Calculated properties

Q: What does DFT-PBE give for InGaSb2 (F-43m) (remark: doubtful: it includes the strain energy of another functional's geometry)?
A: The energy relative to the R3m order is -0.016 meV/atom.

Q: What does PET-MAD-S 1.6 (machine-learned potential) give for HgZn3S2Te2 (P3m1, no. 156)?
A: The volume is 25.6 Å³ per atom.